Simulation summary

The 15 O atoms (those within 4 Å of the defect) at an O vacancy holding one H (charge +1; as H on metal; the missing O was bonded to 2 Ga; nearest metals Ga at 1.8 Å, Ga at 2.4 Å, Zn at 2.7 Å, Ga at 2.9 Å and Zn at 3.0 Å) in amorphous In-Ga-Zn-O (In:Ga:Zn = 1:4:1) was studied in r²SCAN (remark: not checked against measurements; a learned potential made the glass; without the cell's charged background, about 0.2 eV higher per unit of positive charge), where its average O 1s XPS binding-energy shift (initial-state approximation, referenced to the same atoms without the defect) equals 0.12 eV.

The 18 O atoms (those within 4 Å of the defect) at an O vacancy holding two H (charge 0; as two H on metals; the missing O was bonded to 2 Ga and 1 Zn; nearest metals Ga at 1.6 Å, Ga at 2.1 Å, Zn at 2.1 Å, Ga at 3.2 Å and In at 3.5 Å) in amorphous In-Ga-Zn-O (In:Ga:Zn = 10:1:1) was studied in r²SCAN (remark: not checked against measurements; a learned potential made the glass; includes a lasting rearrangement of the glass), where its average O 1s XPS binding-energy shift (initial-state approximation, referenced to the same atoms without the defect) equals -0.03 eV.

Within r²SCAN, the 12 O atoms (those within 4 Å of the defect) at interstitial H (charge -1; as H on metal; nearest metals In at 1.9 Å, In at 2.0 Å, Zn at 2.7 Å, In at 3.2 Å and In at 3.4 Å) in amorphous indium-zinc oxide (5:1 In:Zn) (remark: not checked against measurements; a learned potential made the glass; usually not the lowest form at this charge; without the cell's charged background, about 0.2 eV higher per unit of positive charge) is found to have an average O 1s XPS binding-energy shift (initial-state approximation, referenced to the same atoms without the defect) of -0.07 eV.

The 12 O atoms (those within 4 Å of the defect) at an O vacancy (charge 0; the missing O was bonded to 3 In and 1 Ga; nearest metals In at 1.9 Å, In at 2.1 Å, In at 2.4 Å, Ga at 2.4 Å and Ga at 3.7 Å) in amorphous In-Ga-Zn-O (In:Ga:Zn = 3:2:1) was studied in r²SCAN (remark: not checked against measurements; a learned potential made the glass; it may ionize in a larger cell), where its average O 1s XPS binding-energy shift (initial-state approximation, referenced to the same atoms without the defect) equals -0.10 eV.

Within r²SCAN, the 14 O atoms (those within 4 Å of the defect) at an O vacancy holding one H (charge -1; as H on metal; the missing O was bonded to 2 In and 2 Zn; nearest metals Zn at 1.7 Å, In at 1.9 Å, Zn at 2.2 Å, In at 2.4 Å and Zn at 3.3 Å) in amorphous In-Ga-Zn-O (In:Ga:Zn = 3:1:1) (remark: not checked against measurements; a learned potential made the glass; it may ionize in a larger cell; metals trap two of the electrons, and in HSE06 such forms are almost never as stable as charge +1; without the cell's charged background, about 0.2 eV higher per unit of positive charge) is found to have an average O 1s XPS binding-energy shift (initial-state approximation, referenced to the same atoms without the defect) of -0.12 eV.